Calculated properties

TM predicts that rock-salt zirconium nitride (#225) (+3% (111) biaxial strain, out-of-plane dimension fixed) has a basal-plane ρλ of 7.003 10⁻¹⁶ Ω m², a bulk resistivity × MFP, c direction of 7.062 10⁻¹⁶ Ω m², an E_strain of 36.33 meV per atom and a mean in-plane stress (negative in compression) of 15.53 GPa.